| Formula | Space group | Case | Method | Mean phonon thermal conductivity κ_ph at a temperature of 300 K [W/mK] | Phonon thermal conductivity κ_ph in the plane normal to c at 300 K [W/mK] | κ_L along the c axis at 300 K [W/mK] | Average κ_L at 300 K (isotopically pure) [W/mK] |
|---|---|---|---|---|---|---|---|
| BaSrCl4 | P4/mmm | 1 + 1 superlattice | r²SCAN | 2.020 | 2.126 | 1.809 | 2.035 |
| NaO | P-62m | - | PET-OMAD-S (machine-learned potential) | 3.166 | 3.142 | 3.214 | 3.167 |